Q: What does r2SCAN+rVV10 with HSE06 band edges give for interstitial Te in Na14Mg2Te9 [P-3] (in the growth that favours it most) (remark: further charges may be stable)?
A: The defect formation energy with E_F halfway between the VBM and CBM is 0.87 eV.

Task: estimate the r2SCAN with HSE06 band edges result for V_Mg in ilmenite-type magnesium metastannate [R-3] (in the growth that favours it most).
Answer: defect formation energy with E_F halfway between the VBM and CBM 3.99 eV

Q: What does r2SCAN with HSE06 band edges give for Li on Zn's site in BaZnP2O7 [P-1] (in the growth that favours it most) (remark: further charges may be stable)?
A: The defect formation energy with E_F halfway between the VBM and CBM is -0.57 eV.

Task: estimate the r2SCAN with HSE06 band edges result for La_Sr in SrCaNF [R3m] (in the growth that favours it most) (remark: further charges may be stable).
Answer: defect formation energy with E_F halfway between the VBM and CBM -0.33 eV